DFT results

With r²SCAN, we obtain for Zr₃Ni₄Sb₂As₂ (space group I4̄2m) (at 300 K) a cubic forces at classical thermal displacements percent of harmonic of 14, a four phonon percent of heat carrying phonons scattering of 4 and a tunnelling percent of conductivity of 3.

Calculations on Mg14CoVO16 (space group Pmmm) (at 300 K) with r2SCAN+U yield a cubic forces at classical thermal displacements percent of harmonic of 13 and a four phonon percent of heat carrying phonons scattering of 4.

Calculations on orthorhombic YbAlO₃ (at 600 K) with r²SCAN yield a cubic forces at classical thermal displacements percent of harmonic of 17, a four phonon percent of heat carrying phonons scattering of 8 and a tunnelling percent of conductivity of 16.

Calculations on AuAsO₄ (space group C2/c) (at 300 K) with r²SCAN yield a cubic forces at classical thermal displacements percent of harmonic of 15, a four phonon percent of heat carrying phonons scattering of 26 and a tunnelling percent of conductivity of 3.